Calculated properties

compound  symmetry  case  theory  remark  result
Ga$_7$As$_5$Se$_2$I$_2$  #44  -  r²SCAN+rVV10, averaged at 300 K  -  ⟨m$_h$*⟩ 0.84 mₑ
RaAg$_2$S$_2$  #164  -  DFT (r2SCAN)  -  ε(0) 16.7
BaGaO(BO3)  P3  -  DFT (r2SCAN)  -  formation energy -2.62 eV per atom
NaSnP  #160  -  DFT (r2SCAN)  -  high-frequency dielectric constant 8.94
Mg$_2$AuAl$_3$  #194  -  DFT-PBEsol  -  atomic volume 17.7 A^3/atom
PdAu$_2$O$_4$  #65  -  DFT (r2SCAN)  -  mean sound velocity (Debye average) 1.73 km s⁻¹; max. P-wave velocity V$_P$ over all directions 5.56 km s⁻¹; minimum sound velocity over all directions 1.08 km s⁻¹; Z$_{ac}$ (polycrystalline) 30.9 MRayl; κ$_{min}$ (Cahill, 300 K) 0.61 W/mK
NaMgVO$_4$  #63  temperature: 300, mass of: Na, mass: 6.9  Boltzmann equation in r²SCAN, with Na's mass set to 6.9  -  relative coherence contribution to the lattice thermal conductivity at 300 K (BTE, r2SCAN, one element's mass changed) 20 %; relative weight of four-phonon processes in the scattering of heat-conducting phonons at 300 K after changing the mass of one atomic species (r2SCAN Boltzmann transport) 20 %; κ-weighted median phonon MFP at 300 K with mass substitution on one element (Boltzmann transport, r2SCAN meta-GGA) 5.2 nm; κ$_L$ along a at 300 K (BTE, r2SCAN, one element's mass modified) 3.23 W/mK; phonon thermal conductivity along the b axis at T = 300 K from r²SCAN Boltzmann transport calculations with the mass of one atomic species modified 3.02 W/mK; lattice thermal conductivity along the c axis at 300 K (BTE, r2SCAN, one element's mass modified) 3.10 W/mK
BiCdSe2I  C2/m  -  r²SCAN+rVV10  -  ε(0) 35.0
Y$_2$BiO$_2$  #139  -  r²SCAN+rVV10  -  magnetic moment 0.00 Bohr magnetons per atom
NaLiHg$_2$As$_2$  #164  -  DFT (r2SCAN)  -  magnetic moment 0.00 Bohr magnetons per atom
Ca3SiO  P63/mmc  temperature: 300  PET-OMat, anharmonic (SCPH), static frequency at 300 K, on a structure that the potential relaxed and DFT didn't  -  static ω(Γ) of the lowest optical branch at T = 300 K (SCPH, MLIP) -17 cm^-1
OsOF4  P212121  -  r²SCAN+rVV10  -  theoretical band gap 0.95 eV
CsYHgSe$_3$  #63  -  r²SCAN+rVV10  -  ε(0) 12.6
Li2AgP  C2/c  -  r²SCAN+rVV10  -  magnetic moment 0.00 Bohr magnetons per atom
CdGaAlTe4  I-4  -  DFT (r2SCAN)  -  atomic volume 32.7 A^3/atom
CsHoS$_2$  #194  -  r²SCAN+rVV10  4f levels left out  theoretical lowest direct bandgap 3.13 eV